Computed values

Within DD-r2SCAN, the Pt interstitial in 4H-SiC (net magnetization 0 μB (q = +2), 1 μB (q = +1)) is found to have a ΔQ in the one-dimensional configuration coordinate diagram (+2/+1) of 3.06 amu^½ Å and a ΔR_max between charge states +2 and +1 of 0.37 Å. A Ga-on-Si substitution neighboring the H interstitial in zinc blende SiGe (an ordered alloy, charge 0, Cs symmetry, local vibrational mode: the 2nd highest of 4 found about its light atoms, in a phonon gap) was studied in r2SCAN meta-GGA (remark: less sure, as it changed much in a smaller cell), where its displacement angle θ relative to ⟨111⟩ (defect H) equals 23 deg. calcium and molybdenum co-doped HfO2, antipolar orthorhombic phase (Pbca), at 6.25% and 6.25% of cation sites, respectively (zero external stress, random alloy modelled by one Hf28Ca2Mo2O64 SQS) was studied in DFT (PBEsol) (remark: not checked against measurements), where its shortest edge length of the pseudo-cubic unit cell equals 4.999 Å, its intermediate edge length of the pseudocubic cell equals 5.059 Å and its largest pseudocubic lattice parameter equals 5.216 Å. HfPdGa (space group P-62c, no. 190) (r²SCAN geometry) was studied in r2SCAN meta-GGA, where its product of bulk resistivity and electron mean free path for current along a, with constant mean free path equals 104 ×10⁻¹⁶ Ω m², its resistivity–mean free path product for transport along c, constant-λ approximation equals 18.0 ×10⁻¹⁶ Ω m² and its resistivity scaling figure of merit ρλ (constant-λ approximation, from orientation-averaged σ) equals 40.1 ×10⁻¹⁶ Ω m².